DFT results

Calculations on Cd diffusing by the vacancy mechanism in cubic PtAl2 (Fm-3m) (on the Al sublattice, in a pair with one Al vacancy) with optB86b-vdW on r2SCAN geometries (remark: the same calculation in r2SCAN missed its lab check) yield an activation energy for diffusion with a frozen-in vacancy concentration of 0.76 eV.